| formula | space group | case | method | remark | combined contribution of all gold atoms to the net spin magnetisation [electrons] | combined contribution of all manganese atoms to the net spin magnetisation [electrons] | combined contribution of all silicon atoms to the net spin magnetisation [electrons] |
|---|---|---|---|---|---|---|---|
| diamond cubic silicon | Fd$\bar{3}$m | Au at a substitutional site complexed with an interstitial Mn atom, charge -1, spin 5/2, about C3v symmetry | PBEsol on HSE06 geometries | not a gapped ground state in this method; sensitive to the k-mesh | 0.07 | 3.18 | 1.75 |